Calculated properties

Formula; Symmetry; System; Theory; Remark; ²⁵Mg isotropic hyperfine coupling constant [MHz]; ²⁵Mg axial hyperfine parameter b (A∥ = a + 2b) [MHz]
rock-salt MgO; -; substitutional Cd impurity at the Mg site (Cd_Mg), charge +1, spin 1/2, about D2h symmetry, nucleus: Mg with 6 O at 2.05 to 2.12 Å, 2.12 Å from the atom with the most spin, mean of 2 alike; DFT-HSE06; the isotropic part lacks core polarization; 0.91; -0.40
θ-Al2O3; C2/m; Mg-Mg pair (Mg_Al–Mg_Al), charge 0, spin 1, on the Al site with 6 O at a mean 1.93 Å and the Al site with 6 O at a mean 1.93 Å, about Ci symmetry, nucleus: Mg with 6 O at 1.96 to 2.13 Å, part of the defect, 2.13 Å from the atom with the most spin, mean of 2 alike; DD-PBE0 on HSE06 geometries; the isotropic part lacks core polarization; 0.89; -0.16